Computed values

CdN6 (space group C2), at 5 GPa
functional: PBEsol
remark: doubtful: two programs disagree under PBEsol
calculated band gap: 1.72 eV

Zn5CdSTe2Se3 (space group Cm)
functional: HSE06
volume: 25.4 Å³ per atom